Computed values

crystal & symmetry & system & observed & theory & remark & formation energy from the elements [eV per atom] \\
\hline
Au3Ag2In & Pmmn & - & - & PET-MAD-S 1.6 (machine-learned potential) & - & -0.07 \\
Ba3ScAlBi4 & Cm & - & - & SevenNet-l3i5 (machine-learned potential) & - & -0.70 \\
NaLa2TlSe4 & P2/m & - & - & GGA-PBEsol & - & -1.54 \\
Au8Sn & I4/mmm & - & - & vdW-DF2 & - & 0.02 \\
Pb5SnSe4S2 & P2/m & - & - & LAK & doubtful: it includes the strain energy of another functional's geometry & -0.64 \\
alpha-VIr & Cmmm & - & - & r2SCAN+SOC & - & -0.60 \\
Sr2La6Li3Mg & I4mm & - & - & PET-OMat-S (machine-learned potential) & - & 0.10 \\
ZnTiO3 & P-1 & - & ZnTiO3 (R-3): formation enthalpy = -309.1 kcal/mol (298 K) & LDA & - & -2.55 \\
TiSnPt2Se8 & Cm & sheet, 1 layer & - & r2SCAN+D3(BJ) & - & -0.55 \\
MgCd4O5 & I-4 & - & - & SevenNet-l3i5 (machine-learned potential) & - & -1.32 \\
keithconnite (Pd20Te7) & - & - & - & HSE & - & -0.50 \\
Zr5C4N & Immm & - & - & r2SCAN+SOC & doubtful: it includes the strain energy of another functional's geometry & -1.29 \\
Ag4Al3GaSe8 & P1 & - & - & LDA & doubtful: it includes the strain energy of another functional's geometry & -0.51 \\
Sc2PdSi2 & P4/mbm & - & - & r²SCAN & - & -0.97 \\
Hf2ZrIn3 & Cmmm & - & - & MACE-MPA-0 (machine-learned potential) & - & -0.22 \\
Sn2Si4GeC & Pm & - & - & GGA-PBEsol & - & 0.31 \\